* one chlorine atom introduced into the amorphous WSi$_2$ structure, in one cell, at the most stable site, with nearby atoms W 2.36, W 2.40, Si 2.82 Å away, without zero-point energy: PBEsol on rescaled r2SCAN geometries (remark: not checked against measurements; a site's energy may be too low, if the glass itself settled; a most stable site has a host atom moved to another place, and a lower one may have been missed; a learned potential made the glass) solution energy per atom at the energetically most favourable site, relative to Cl$_2$(g) 0.32 eV
* Heusler Ni$_2$HfGa: r2SCAN + Boltzmann transport with electron-phonon scattering (remark: this method missed its lab check) electron-phonon resistivity ρ$_e$-ph at T = 295 K 68.1 μΩ·cm, electron mean free path λ at 295 K, from the ρλ product and the phonon-limited resistivity 1.50 nm
* amorphous SiO$_2$ surface with an OH density of 4.1 nm⁻², 1-octanethiol adsorbed, A = 2.90 nm², P = 10 Pa: transition-state theory on ωB97M-V//r2SCAN+rVV10 (remark: not checked against measurements; one patch of a glass that a learned potential made; the slab has a lower form) log₁₀ of the equilibrium fractional surface coverage of the undissociated molecule at 250 °C, reactions excluded -5.2
* As_2O≡Ga• centre near the interface of Al$_2$O$_3$ on Ga-terminated GaAs(001), 0.5 Å into the GaAs from interface 2, the lower cation-terminated (001) face of GaAs against Al2O3, total charge 0, reaction: Ga• + HF → Ga-F + H: r2SCAN+rVV10 (remark: one path at one site in one model; the released atom ends up bonded, not free; not checked against measurements) activation energy of the forward reaction 0.11 eV
* layered hexagonal Ga$_{0.75}$Sc$_{0.25}$N alloyed with Gd (16.7% of the cation sublattice), flat layers imposed, unstressed, disorder represented by a single Ga$_{28}$Sc$_{12}$Gd$_8$N$_{48}$ quasirandom cell: r²SCAN (remark: not checked against measurements) a-axis length 3.540 Å, c-axis length 4.712 Å
* an adlayer of SiH on Rh(211), 1.07 nm² cell: RPBE//rev-vdW-DF2 E$_{form}$ per adsorbate (mean, 0.9 nm⁻², reference states SiH$_4$(g), H$_2$(g)) -2.18 eV, E$_{form}$ per adsorbate (mean, 3.7 nm⁻², reference states SiH$_4$(g), H$_2$(g)) -2.08 eV, E$_{form}$ per adsorbate (mean, 5.6 nm⁻², reference states SiH$_4$(g), H$_2$(g)) -1.90 eV, E$_{form}$ per adsorbate (mean, 7.5 nm⁻², reference states SiH$_4$(g), H$_2$(g)) -1.73 eV, E$_{form}$ per adsorbate (mean, 9.4 nm⁻², reference states SiH$_4$(g), H$_2$(g)) -1.61 eV, E$_{form}$ per adsorbate (mean, 11.2 nm⁻², reference states SiH$_4$(g), H$_2$(g)) -1.49 eV
* aqueous half-reaction [WO2(OH)(H2O)3]⁺ + e⁻ ⇌ [WO(OH)3(H2O)2]: ωB97M-V/C-PCM//B3LYP-D4 with no outer waters and a literature proton hydration energy (remark: the same calculation in ωB97M-V/SMD missed its lab check) standard reduction potential on the SHE scale 0.15 V
* bare Si(100) in the p(2×2) buckled-dimer reconstruction, SnCl4 adsorbed, A = 1.18 nm², P = 10 Pa: transition-state theory on rev-vdW-DF2//r2SCAN+rVV10 (remark: this method missed its lab check on desorption; a lower, reacted state exists) log₁₀ of the equilibrium fractional surface coverage of the undissociated molecule at 250 °C, reactions excluded -6.9
* Mo substituting for W in free-standing monolayer 2H-WS$_2$: HSE06 (remark: not checked against measurements) formation energy for q = 0, chemical potentials from bcc Mo and bcc W -0.20 eV
* the reaction Al(CH3)2* + CuCl* → Al(CH3)2Cl* + Cu* on Al-terminated θ-CuAl2(001): rev-vdW-DF2 (remark: the saddle is only one stage's, and another may be higher; DFT didn't follow the whole path) Cu-Cl separation at the saddle point for the dissociating bond 2.39 Å, length of the forming Al-Cl bond in the transition state 2.99 Å, modulus of the imaginary harmonic frequency of the transition structure on a rigid slab 59 cm⁻¹, Q$_{ads}$^TS (Bader, net) -1.30 e, ZPE correction to the forward barrier -0.02 eV
* polar orthorhombic (Pca21) ZrO2 with Ca on 3.12% of the cation sites and compensating vacancies on 1.56% of the O sites, (111) film at 0% biaxial strain, one quasi-random Zr31CaO63 cell, uniform polarization reversal with the polar and spacer layers swapping roles: r2SCAN+rVV10 volume per cation site at the transition state 34.08 Å³, theoretical E$_g$ (at the transition state) 4.2 eV
* O-covered diamond(100) at 23.7 O atoms/nm², starting from the clean (2×1) symmetric-dimer surface, lateral cell area of 1.01 nm²: r2SCAN+rVV10 (remark: a rebuilt layer, which a real surface needn't reach; r2SCAN+rVV10's magnetism here may be an artefact) mean net atomic charge (Bader) of added O with 2 C neighbours -1.10 e, average O-C distance for added O with 2 bonded C neighbors 1.386 Å
* Pt (space group Fm$\bar{3}$m), free-standing 0.73 nm diameter [111] nanowire, 19 atoms per period: PBEsol density of states at the Fermi level 1.62 states/(eV atom)
* TaN (space group P$\bar{6}$2m), O trapped at a vacancy of N, nearest neighbors of O: 5 Ta: r²SCAN O LVM energy (lowest of 3 modes, fixed host) 57 meV, intermediate ħω of the three localized O modes in a rigid host lattice 60 meV, highest O vibrational frequency ħω in the rigid-lattice approximation 70 meV
* Mo$_2$CoB$_2$ (space group Immm): RPBE (remark: not checked against measurements) total EPC strength λ 0.310, a-axis transport EPC constant 0.331, b-axis transport EPC constant 0.354, λ$_{tr}$,c 0.342, logarithmic average phonon frequency ω$_{log}$ 30.1 meV
* AlCp adsorbed on Al/Rh-terminated RhAl(110): rev-vdW-DF2 shortest Al-Rh distance (adsorbate Al, surface Rh) 2.47 Å, minimum Al(ads)-Al(surf) bond distance 2.92 Å, internal Al-C bond length of the adsorbate 2.25 Å, d$_{max}$(C-C) within the adsorbate 1.43 Å